aqueous cleavage of the Ge-O bond of Ge(GeH3)2(OH)-OGeH3 (a cluster model of germanium's native oxide) by F⁻, 3 further explicit waters, etchant at 1 mol/L, associative path
functional: ωB97M-V/SMD//B3LYP-D4
remark: this method missed its lab check
electronic energy ΔE of the prereaction complex referenced to the free reactants: -47.8 kJ/mol
electronic energy of the first transition state (Ge-F bond formation) relative to the separated reactants: -28.7 kJ/mol
electronic energy of the adduct intermediate relative to the separated reactants: -38.0 kJ/mol
ΔE(TS2, Ge–O cleavage + H transfer) vs. separated reactants: 10.1 kJ/mol
E_elec(PC) rel. to isolated reactants: -10.3 kJ/mol

amorphous SiO₂ capacitor with W(110) electrodes and 1.8 excess O atoms per nm², O atom (bonded to 1 Si at 1.58 Å and 1 Al at 1.74 Å with an angle of 142°; bonded to the added Al; 3.6 Å into the amorphous SiO2 from the electrode's outer plane) at Al on Si's site (3.0 Å into the amorphous SiO2 from the electrode's outer plane) in a stack
functional: r2SCAN ΔSCF
remark: atoms' shifts narrowly missed their lab check; one small model of the interface; the stack has a lower, rebuilt form; includes a wider rearrangement of the stack
O 1s chemical shift relative to the same atom in the absence of the defect: -1.08 eV

elementary step cyclo[CH₂CH₂CHCHCH]* → c-C5H6* + H* on Ti₅Si₃(0001) (Si/Ti termination)
functional: harmonic transition-state theory on rev-vdW-DF2
remark: this method missed its lab check on barriers; the program warned about an electronic state
lg(k_fwd/s⁻¹) at 200 °C: 6.8
lg(k_fwd/s⁻¹) at 300 °C: 8.0
lg(k_fwd/s⁻¹) at 400 °C: 8.9
log10 of the site-normalized backward rate constant in s⁻¹ at unit coverages, 300 °C: -1.5

gaseous HfCpF3, name: (cyclopentadienyl)trifluorohafnium
functional: G0W0@ωB97X-D3(BJ)//ωB97X-D3(BJ)
remark: not checked against measurements
IE of occupied level 7, numbered from the top with degenerate levels merged: 15.3 eV
IE of occupied level 8, numbered from the top with degenerate levels merged: 15.3 eV
IE of occupied level 9, numbered from the top with degenerate levels merged: 18.4 eV
IE of occupied level 10, numbered from the top with degenerate levels merged: 18.9 eV
IE of occupied level 11, numbered from the top with degenerate levels merged: 23.5 eV
IE of occupied level 12, numbered from the top with degenerate levels merged: 28.0 eV

alpha-Al₂O₃, defect pair of a substitutional La impurity at the Al site and a substitutional F impurity at the O site, charge 0, spin 1/2, about C1 symmetry, nucleus: Al with 5 O at 1.78 to 2.07 Å, 2.79 Å from the atom with the most spin
functional: r2SCAN on HSE06 geometries
remark: this charge is never the stable one; the isotropic part lacks core polarization
isotropic hyperfine parameter a for ²⁷Al: 58.2 MHz
b(²⁷Al) = (A∥ − A_iso)/2: 4.70 MHz

adatom on Ni(111), reaction Ni* + 3 PF3(g) → Ni(PF3)3(g) at the added Ni atom (originally bonded to 3 Ni), 1.30 nm² cell
functional: RPBE//r2SCAN+rVV10
remark: not checked against measurements
net reaction energy per atom removed: -1.37 eV

beta-Ga2O3 in C2/m, Mg on Ga's site next to S on O's site, charge +3, at a 6-fold site of Ga and a 3-fold site of O, C1 symmetry, local vibrational mode: the 2nd highest of 2, mainly a stretch of O-S
functional: HSE06 at r2SCAN's lattice
remark: its lab check passed, but had no case like this; may lie within the host's longitudinal optical band
harmonic frequency: 883 1/cm

Ga dangling bond (backed by three N) after H addition, near the interface of SiO₂ on the polar faces of Al₀.₂₅Ga₀.₇₅N, 0.6 Å into the Al0.25Ga0.75N from interface 1, the metal face, (0001), of Al0.25Ga0.75N against SiO2
functional: DFT-r2SCAN
remark: one site in one model; a lower structure may be missing; not checked against measurements
final-minus-initial energy of the passivation reaction, exchanging atoms with molecular H₂, at EF = Ev + Eg/2 of Al₀.₂₅Ga₀.₇₅N: -0.12 eV

Ge(111):H (1 H per top Ge), etch step (*Ge)SiCl3 + HF(g) → *GeH + SiCl3F(g) (HF breaking the last Si-Ge back bond), 1.25 nm² cell
functional: r2SCAN+rVV10
remark: this method missed its lab check on barriers
energy barrier from the adsorbed reactants to the transition state: 1.76 eV
E(TS) − E(separated reactants): 1.53 eV
transition-state energy relative to the adsorbed products: 2.64 eV

bixbyite In₂O₃ in Ia3̄, defect pair of a substitutional Zn impurity at the In site and a substitutional Zn impurity at the In site, charge 0, on the In site with 6 O at 2.13 to 2.23 Å, atom: Zn with 6 O at 2.02 to 2.33 Å, part of the defect
functional: HSE06 ΔSCF on r2SCAN geometries
remark: such values missed their lab check, which had only other elements
ΔEB(Zn 2p) relative to Zn_In (q = -1): 0.53 eV

gas-phase ligand exchange Rh(EtCp)(chd) + AlCl3 → Rh(chd)Cl + Al(EtCp)Cl2, chd: 1,3-cyclohexadiene
functional: transition-state theory with Eckart tunneling on ωB97M-V//ωB97X-D3(BJ)
remark: not checked against measurements; in ωB97M-V at 300 °C it's limited by the products' separation, so only an upper bound; overstated, as the saddle lies below the reactants
common logarithm of the high-pressure limiting rate coefficient in cm³ molecule⁻¹ s⁻¹ at 100 °C: -27.6
common logarithm of the high-pressure limiting rate coefficient in cm³ molecule⁻¹ s⁻¹ at 200 °C: -23.5
common logarithm of the high-pressure limiting rate coefficient in cm³ molecule⁻¹ s⁻¹ at 300 °C: -20.8
common logarithm of the high-pressure limiting rate coefficient in cm³ molecule⁻¹ s⁻¹ at 400 °C: -19.0

reaction RuCl4* + H* → RuCl3* + HCl* on Ru/Si-terminated CsCl-type RuSi(110) precovered with 12.3 H per nm², 0.97 nm² cell
functional: rev-vdW-DF2
remark: this method missed its lab check on clean surfaces' barriers; the clean surface's value is doubtful
transition-state energy relative to that on the clean surface, both referenced to the gas phase: 2.01 eV

beta-Si₃N₄, defect pair of a substitutional P impurity at the Si site and a substitutional Ge impurity at the Si site, net spin 1 μB at charge -2 and 0 μB at charge -3
functional: DD-r2SCAN
remark: it has rearranged away from the named sites; one charge is never the lowest (negative U); the pair isn't bound at some charges; such values missed their lab check
emission linewidth at 0 K for hole capture by the -3 charge state: 0.66 eV

Al₂O₃/As-terminated In₀.₅Ga₀.₅As(001), added O atom (bonded to 1 Al at 1.72 Å and 1 Ga at 1.81 Å with an angle of 137°; 0.7 Å into the In0.5Ga0.5As from the interface) at an As dangling bond (backed by one Al, one Ga and one In) with O in place of the As (charge 0; 0.7 Å into the In0.5Ga0.5As from the interface) in a stack
functional: DFT-HSE06
remark: one small model of the interface; the alloy is an ordered stand-in
O IAO charge (ground state): -0.87 e

homogeneous gas-phase protolytic reaction between RhCl(CO)₂ and PH₃ producing Rh(PH₂)(CO)₂ and HCl
functional: PW6B95-D3(BJ)//ωB97X-D3(BJ)
remark: the same calculation in ωB97M-V missed its lab check on transition metals' reaction enthalpies
enthalpy of reaction at 298 K: 39.5 kJ/mol

hydroxylated (101) face of α-cristobalite SiO₂ with 4.9 OH nm⁻² present as single silanols, band of the torsion of OH bonded to Si (one mode per cell) at the reacting site after the step Hf-O-H* + SiMe3(NMe2) → Hf-O-SiMe3* + HNMe2 (earlier: HfCl4 binds at O-H and loses Cl as HCl, then H2O replaces the grafted group's Cl with OH, releasing HCl (three times)), 1.6 nm² cell
functional: DFT-PBEsol
remark: not checked against measurements; another conformer than in r2SCAN+rVV10; a dipole slope is far from the other methods'; the product may have lower forms
IIR per cell (E ⊥ surface): 2.6 km/mol

(111)-oriented bixbyite Y₂O₃ with a clean surface, reaction YCl3(THF)* + 3 H* (on O) → Y vacancy holding 3 H + YCl3(THF)(g) at a top Y atom (originally bonded to 5 O), 1.94 nm² cell
functional: ωB97M-V//r2SCAN+rVV10
remark: not checked against measurements; a state may be metastable
desorption energy (E_des) of the etch product: 7.06 eV

amorphous In-Ga-Zn oxide (In:Ga:Zn = 3:2:1), 16 O atoms (those within 4 Å of the defect) at an O vacancy holding one H (charge -1; as H on metal; the missing O was bonded to 2 In and 1 Ga; nearest metals Ga at 1.7 Å, In at 1.8 Å, In at 2.2 Å, Ga at 3.1 Å and Ga at 3.4 Å)
functional: DFT-r2SCAN
remark: not checked against measurements; a learned potential made the glass; it may ionize in a larger cell; metals trap two of the electrons, and in HSE06 such forms are almost never as stable as charge +1; without the cell's charged background, about 0.2 eV higher per unit of positive charge
mean O 1s binding energy shift in the initial-state approximation, relative to the same atoms without the defect: -0.13 eV

aqueous oxidation of the Si-Si bond of SiH2-SiH2 in the ring SiH2(SiH2)5 (a cluster model of amorphous silicon) by peracetic acid, 3 further explicit waters, etchant at 1 mol/L, one-step oxidation
functional: LC-ωPBE-D3(BJ)/SMD//B3LYP-D4
remark: this method missed its lab check
Gibbs energy of activation at 25 °C taken as the largest increase from the reactants or any preceding minimum: 137.8 kJ/mol
log10 of the per-bond transition state theory rate in s⁻¹ at 25 °C in 1 M etchant: -11.4

bare Ru(0001), ordered monolayer of the amine C6H7N (R-NH2 → RNH2*, R = phenyl)
functional: rev-vdW-DF2
remark: not checked against measurements; a small difference, which magnifies errors; at one density or more, not every molecule is bonded to the surface
incremental reaction energy per added molecule (3.97 → 4.54 nm⁻², negative if exothermic): -0.3 eV

gas-phase dissociative ionization e⁻ + ReO2(NMe2) → ReO2 + NMe2⁺ (rearranged) + 2 e⁻
functional: B2GP-PLYP-D3(BJ)//ωB97X-D3(BJ)
remark: not checked against measurements
thermodynamic threshold energy at 0 K: 10.46 eV

gaseous Ti(NCO)(NMe2)3, name: tris(dimethylamido)(isocyanato)titanium
functional: B2GP-PLYP-D3(BJ)//ωB97X-D3(BJ)
remark: not checked against measurements
vertical ionization potential: 8.17 eV
adiabatic ionization potential: 7.32 eV
EA (adiabatic): 0.58 eV
vertical electron detachment energy of the anion: 1.20 eV

Ge-H bond cleavage in Ge(GeH₃)(SiH₃)₂-H (a cluster model of SiGe) by F⁻ in aqueous solution, 3 further explicit waters, etchant at 1 mol/L, direct path with no adduct
functional: r2SCAN-D4/SMD//B3LYP-D4
remark: this method missed its lab check; ωB97M-V's barriers for Ge and SiGe are far above those from measured etch rates
Gibbs energy of activation at 25 °C taken as the largest increase from the reactants or any preceding minimum: 170.1 kJ/mol
log10 of the per-bond transition state theory rate in s⁻¹ at 25 °C in 1 M etchant: -17.0

polar orthorhombic (Pca21) HfO2 with La on 6.25% of the cation sites and V on 6.25% of the cation sites, stress-free, one quasi-random Hf28La2V2O64 cell, uniform polarization reversal with oxygen crossing the cation planes, through Pbcm
functional: DFT-PBEsol
remark: not checked against measurements
energy barrier for polarization reversal: 128.4 meV per formula unit
energy of the switched state relative to the initial state, with the dopant sites unchanged: 14.7 meV per formula unit
switched charge density along c divided by two (Ps): 77.8 μC/cm2

clean Si(001)-2×1, band of the antisymmetric Ge-H stretch of GeH3 bonded to Si (one mode per cell) at the reacting site after the step GeH4(g) → GeH3* + H* (at the two atoms of one dimer (bare Si and bare Sn)), 2.4 nm² cell
functional: DFT-PBEsol
remark: not checked against measurements; the product may have lower forms; rough, from few k-points
in-plane infrared intensity Ix + Iy per cell: 190 km/mol

amorphous In-Ga-Zn oxide (In:Ga:Zn = 10:1:1), In atom (with a share of the trapped electrons; neighbours O at 2.00, 2.17, 2.30 and 2.65 Å; nearest metal In at 2.88 Å; 4.3 Å from the defect) at interstitial H (charge -1; as a hydroxyl; nearest metals In at 2.7 Å, In at 2.8 Å, In at 2.8 Å, In at 3.0 Å and In at 3.0 Å)
functional: LAK on r2SCAN geometries
remark: such values missed their lab check, which had only other elements; a learned potential made the glass; metals trap two of the electrons, and in HSE06 such forms are almost never as stable as charge +1; includes a lasting rearrangement of the glass; the sign means little, as η is near 1
nuclear quadrupole interaction constant C_Q(¹¹⁵In): -339 MHz
ηQ: 0.91

bare monoclinic ZrO2(-111), O atom (bonded to 2 H, and to Zr of the surface; donating an H bond to O) of intact adsorbed H2O, coverage 0.75 per nm²
functional: r2SCAN+rVV10
remark: at best metastable, as a reacted form is lower
length of the shortest oxygen–hydrogen bond: 0.96 Å
largest bond length d(O–H): 1.04 Å
d(O–Zr_surf): 2.26 Å
H···O hydrogen-bond length (as donor): 1.51 Å
height along the surface normal, measured from the adsorbate-free slab's topmost heavy atom: 0.7 Å

adsorbed nitrogen atoms on the Al/Cu-terminated η2-CuAl(001) surface, indexed with b < c < a, 1.23 nm² cell
functional: rev-vdW-DF2
electron work function at a surface coverage of 0.8 nm⁻²: 4.21 eV
average Bader charge per adsorbate at a coverage of 0.8 nm⁻²: -1.95 e

bare monoclinic HfO2(001), surface Hf atom (bonded to 4 O and 3 H, and to B of the adsorbate; 0.8 Å below the adsorbate-free surface's top heavy atom) beside reacted B2H6 (split into BH2 (on Hf and O) and BH4 (on Hf)), coverage 0.95 per nm²
functional: r2SCAN on r2SCAN+rVV10 geometries
remark: the surface is metastable, as it has a lower form; other products may be lower
Bader charge on Hf in the ground state: 2.49 e
q_Bader(Hf) with the core hole (hole charge included): 2.61 e

bare Au(111) following fluorine adsorption, 27.5 × 10¹⁴ cm⁻² F added, 0.87 nm² cell
functional: r2SCAN+rVV10
remark: a rebuilt layer, which a real surface needn't reach
avg. Bader partial charge, added F on 2 Au: -0.58 e
average F–Au distance for added F with 2 bonded Au neighbours: 2.124 Å

bare W(110), surface W atom (bonded to H and 10 W, and to C of the adsorbate; level with the adsorbate-free surface's top heavy atom) beside the adsorbed product of the step Cu(acac)2 → Cu(acac)* + acac*, coverage 0.88 per nm²
functional: r2SCAN ΔSCF on r2SCAN+rVV10 geometries
remark: its lab check passed, but had no case like this; the product may have lower forms
W 4f7/2 BE (vs. EF, one-point calibration to experiment): 31.15 eV
ΔEB(W 4f7/2) relative to the substrate line: -0.24 eV
initial-state W 4f7/2 chemical shift referenced to the substrate signal: -0.13 eV
ΔBE_final(W 4f7/2) vs. substrate peak: -0.11 eV

the transition state of the gas-phase abstraction Ru(PhEt)(chd) + F → Ru(cyclo[C(CHCH3)CHCHCHCHCH])(chd) + HF, doublet path; PhEt: ethylbenzene, chd: 1,3-cyclohexadiene
functional: ωB97X-D3(BJ)
imaginary frequency magnitude: 1245 1/cm
Ru–F bond length (additional bond between the reactants): 2.68 Å
Mayer bond order of the extra ruthenium–fluorine bond connecting the two reactant fragments: 0.19
net charge of the first reactant fragment from Hirshfeld population analysis: 0.31 e
fragment spin population of reactant 1: 0.92